r2SCAN + spin-orbit coupling predicts that electron transport in Y3PO3 (#12) has a maximum power factor divided by relaxation time at room temperature of 12 ×10¹⁰ W/(m K² s), a maximum power factor divided by relaxation time at 600 K of 20 ×10¹⁰ W/(m K² s) and a maximum power factor divided by relaxation time at 900 K of 23 ×10¹⁰ W/(m K² s).

r2SCAN + spin-orbit coupling gives electrons in V2O5 (P21/c) a highest power factor normalised by the relaxation time at room temperature with a Seebeck coefficient of magnitude no less than 100 microvolts per K of 11 ×10¹⁰ W/(m K² s).

HSE06 gives electron transport in Cu2SmLiP2 (#164) a maximum power factor divided by relaxation time at room temperature of 2.2 ×10¹⁰ W/(m K² s), a maximum power factor divided by relaxation time at 600 K of 7.8 ×10¹⁰ W/(m K² s) and a maximum power factor divided by relaxation time at 900 K of 16 ×10¹⁰ W/(m K² s).

r2SCAN + spin-orbit coupling predicts that positive charge carriers (holes) in Ga4BaO7 (#31) has a maximum power factor divided by relaxation time at room temperature of 7.3 ×10¹⁰ W/(m K² s), a maximum power factor divided by relaxation time at 600 K of 9.1 ×10¹⁰ W/(m K² s) and a maximum power factor divided by relaxation time at 900 K of 9.4 ×10¹⁰ W/(m K² s).

HSE06 + spin-orbit coupling gives electrons in Ca2PO3N (Pnma) a maximum power factor divided by relaxation time at room temperature of 4.8 ×10¹⁰ W/(m K² s), a maximum power factor divided by relaxation time at 600 K of 13 ×10¹⁰ W/(m K² s) and a maximum power factor divided by relaxation time at 900 K of 23 ×10¹⁰ W/(m K² s).

HSE06 + spin-orbit coupling predicts that positive charge carriers (holes) in double perovskite barium zinc tungstate has a maximum power factor divided by relaxation time at room temperature of 67 ×10¹⁰ W/(m K² s), a maximum power factor divided by relaxation time at 600 K of 95 ×10¹⁰ W/(m K² s) and a maximum power factor divided by relaxation time at 900 K of 100 ×10¹⁰ W/(m K² s).

HSE06 + spin-orbit coupling predicts that positive charge carriers (holes) in Na3As-type lithium phosphide has a maximum power factor divided by relaxation time at room temperature of 10 ×10¹⁰ W/(m K² s), a maximum power factor divided by relaxation time at 600 K of 28 ×10¹⁰ W/(m K² s) and a maximum power factor divided by relaxation time at 900 K of 51 ×10¹⁰ W/(m K² s).

r2SCAN + spin-orbit coupling predicts that electron transport in Pd4ZrHf2Sb4 (#121) (remark: The undoped crystal's own electrons and holes change the coefficient by 10 μV/K or more up to 10¹⁹ per cm³ at 900 K, and the second set's often at heavier doping and lower temperature too. Those values hang on the gap, and on giving electrons and holes the same relaxation time. HSE06 gives these bands a gap of 0.93 eV) has a maximum power factor divided by relaxation time at room temperature of 18 ×10¹⁰ W/(m K² s), a maximum power factor divided by relaxation time at 600 K of 51 ×10¹⁰ W/(m K² s) and a maximum power factor divided by relaxation time at 900 K of 81 ×10¹⁰ W/(m K² s).

r2SCAN + spin-orbit coupling gives positive charge carriers (holes) in LaSb3O9 (#63) a maximum power factor divided by relaxation time at room temperature of 9.1 ×10¹⁰ W/(m K² s), a maximum power factor divided by relaxation time at 600 K of 17 ×10¹⁰ W/(m K² s) and a maximum power factor divided by relaxation time at 900 K of 22 ×10¹⁰ W/(m K² s).

r2SCAN + spin-orbit coupling gives electron transport in GeAs2O7 (#2) a maximum power factor divided by relaxation time at room temperature of 2.8 ×10¹⁰ W/(m K² s), a maximum power factor divided by relaxation time at 600 K of 7.6 ×10¹⁰ W/(m K² s) and a maximum power factor divided by relaxation time at 900 K of 14 ×10¹⁰ W/(m K² s).

HSE06 + spin-orbit coupling gives electrons in K2Se2O7 (C2/c) a maximum power factor divided by relaxation time at room temperature of 3.4 ×10¹⁰ W/(m K² s), a maximum power factor divided by relaxation time at 600 K of 9.1 ×10¹⁰ W/(m K² s) and a maximum power factor divided by relaxation time at 900 K of 15 ×10¹⁰ W/(m K² s).

r2SCAN + spin-orbit coupling predicts that positive charge carriers (holes) in MgBF5 (#15) (remark: The holes are so heavy that they may hop rather than move in bands, which the calculation assumes) has a maximum power factor divided by relaxation time at room temperature of 3.6 ×10¹⁰ W/(m K² s), a maximum power factor divided by relaxation time at 600 K of 2.7 ×10¹⁰ W/(m K² s) and a maximum power factor divided by relaxation time at 900 K of 2.2 ×10¹⁰ W/(m K² s).

HSE06 + spin-orbit coupling gives electron transport in AlNa3As2 (#72) a highest power factor normalised by the relaxation time at room temperature with a Seebeck coefficient of magnitude no less than 100 microvolts per K of 1.6 ×10¹⁰ W/(m K² s), a highest power factor normalised by the relaxation time at 600 K with a Seebeck coefficient of magnitude no less than 100 microvolts per K of 16 ×10¹⁰ W/(m K² s) and a highest power factor normalised by the relaxation time at 900 K with a Seebeck coefficient of magnitude no less than 100 microvolts per K of 35 ×10¹⁰ W/(m K² s).

HSE06 + spin-orbit coupling gives electrons in In2GeTe4 (I-4) a maximum power factor divided by relaxation time at room temperature of 19 ×10¹⁰ W/(m K² s), a maximum power factor divided by relaxation time at 600 K of 46 ×10¹⁰ W/(m K² s) and a maximum power factor divided by relaxation time at 900 K of 69 ×10¹⁰ W/(m K² s).

HSE06 + spin-orbit coupling gives positive charge carriers (holes) in Mg2Ge3O8 (#12) a maximum power factor divided by relaxation time at room temperature of 25 ×10¹⁰ W/(m K² s), a maximum power factor divided by relaxation time at 600 K of 40 ×10¹⁰ W/(m K² s) and a maximum power factor divided by relaxation time at 900 K of 45 ×10¹⁰ W/(m K² s).

r2SCAN + spin-orbit coupling gives electrons in AlTaO4 (C2/m) a maximum power factor divided by relaxation time at room temperature of 12 ×10¹⁰ W/(m K² s), a maximum power factor divided by relaxation time at 600 K of 24 ×10¹⁰ W/(m K² s) and a maximum power factor divided by relaxation time at 900 K of 33 ×10¹⁰ W/(m K² s).

HSE06 + spin-orbit coupling predicts that electrons in Ba3MgGe2 (Ibam) has a highest power factor normalised by the relaxation time at room temperature with a Seebeck coefficient of magnitude no less than 100 microvolts per K of 2.8 ×10¹⁰ W/(m K² s) and a highest power factor normalised by the relaxation time at 600 K with a Seebeck coefficient of magnitude no less than 100 microvolts per K of 24 ×10¹⁰ W/(m K² s).

HSE06 + spin-orbit coupling gives electrons in HgZnO2 (R-3m) a highest power factor normalised by the relaxation time at room temperature with a Seebeck coefficient of magnitude no less than 100 microvolts per K of 16 ×10¹⁰ W/(m K² s).

r2SCAN + spin-orbit coupling predicts that electron transport in Cd3Te2S (#156) (remark: The undoped crystal's own electrons and holes change the coefficient by 10 μV/K or more up to 10¹⁸ per cm³ at 600 K and up to 10¹⁹ at 900 K, and the second set's often at heavier doping and lower temperature too. Those values hang on the gap, and on giving electrons and holes the same relaxation time. r2SCAN usually makes a gap too narrow. HSE06 gives these bands a gap of 0.70 eV) has a maximum power factor divided by relaxation time at room temperature of 1.2 ×10¹⁰ W/(m K² s), a maximum power factor divided by relaxation time at 600 K of 3.5 ×10¹⁰ W/(m K² s) and a maximum power factor divided by relaxation time at 900 K of 6.5 ×10¹⁰ W/(m K² s).

r2SCAN + spin-orbit coupling predicts that positive charge carriers (holes) in magnesium molybdate (MgMoO4) (#63) has a maximum power factor divided by relaxation time at room temperature of 7.0 ×10¹⁰ W/(m K² s), a maximum power factor divided by relaxation time at 600 K of 18 ×10¹⁰ W/(m K² s) and a maximum power factor divided by relaxation time at 900 K of 27 ×10¹⁰ W/(m K² s).

r2SCAN + spin-orbit coupling gives electrons in RbErS2 (R-3m) a maximum power factor divided by relaxation time at room temperature of 12 ×10¹⁰ W/(m K² s), a maximum power factor divided by relaxation time at 600 K of 33 ×10¹⁰ W/(m K² s) and a maximum power factor divided by relaxation time at 900 K of 60 ×10¹⁰ W/(m K² s).

r2SCAN + spin-orbit coupling predicts that holes in Ba2Ca2P2S (I4/mmm) (remark: The undoped crystal's own electrons and holes change the coefficient by 10 μV/K or more up to 10¹⁹ per cm³ at 900 K, and the second set's often at heavier doping and lower temperature too. Those values hang on the gap, and on giving electrons and holes the same relaxation time. r2SCAN usually makes a gap too narrow. HSE06 gives these bands a gap of 1.13 eV) has a maximum power factor divided by relaxation time at room temperature of 9.5 ×10¹⁰ W/(m K² s), a maximum power factor divided by relaxation time at 600 K of 20 ×10¹⁰ W/(m K² s) and a maximum power factor divided by relaxation time at 900 K of 28 ×10¹⁰ W/(m K² s).

r2SCAN + spin-orbit coupling predicts that positive charge carriers (holes) in gallium(III) telluride (Ga2Te3) (#109) (remark: The undoped crystal's own electrons and holes change the coefficient by 10 μV/K or more up to 10¹⁸ per cm³ at 900 K, and the second set's often at heavier doping and lower temperature too. Those values hang on the gap, and on giving electrons and holes the same relaxation time. r2SCAN usually makes a gap too narrow. HSE06 gives these bands a gap of 1.41 eV) has a maximum power factor divided by relaxation time at room temperature of 4.3 ×10¹⁰ W/(m K² s), a maximum power factor divided by relaxation time at 600 K of 14 ×10¹⁰ W/(m K² s) and a maximum power factor divided by relaxation time at 900 K of 25 ×10¹⁰ W/(m K² s).

r2SCAN + spin-orbit coupling gives positive charge carriers (holes) in InLa3O6 (#36) a maximum power factor divided by relaxation time at room temperature of 9.8 ×10¹⁰ W/(m K² s), a maximum power factor divided by relaxation time at 600 K of 14 ×10¹⁰ W/(m K² s) and a maximum power factor divided by relaxation time at 900 K of 14 ×10¹⁰ W/(m K² s).